Computed values

We ran r²SCAN on Ca on Si's site in 4H-SiC in P63mc (on the 2a site with 4 C neighbours at a mean 1.88 Å) and found that its distance from the Ca atom to its nearest neighbour, C (charge -2) is 2.23 Å and its displacement of the Ca atom from the lattice site (charge -2) is 0.08 Å.